cobalt nickel silicide (CoNiSi₄) (space group R3̄m, no. 166), Ge dopant on a Si site (10-fold site), sublattice concentration 1/16
functional: rSCAN
density of states within about 0.4 eV of the Fermi energy: 0.177 states/eV per atom

ordered NiGe₀.₅Si₀.₅ (space group P2₁/m, no. 11)
functional: LDA (VWN)
computed bandgap energy: 0.00 eV